Computed values

RPBE//rev-vdW-DF2 run on MoO(PhEt) adsorbed on Mo(321), PhEt: ethylbenzene (remark: the same calculation in rev-vdW-DF2 missed its lab check) finished: ΔE_form (ref. Mo(s), CH4(g), H2O(g), H2(g)) = 6.65 eV
rev-vdW-DF2 run on Ru(CH3C(O)CHC(CH2)O)(acac) adsorbed on Ru(10-11), acac: acetylacetonate (remark: this method missed its lab check) finished: ΔE_form (ref. Ru(s), CH4(g), H2O(g), H2(g)) = 7.66 eV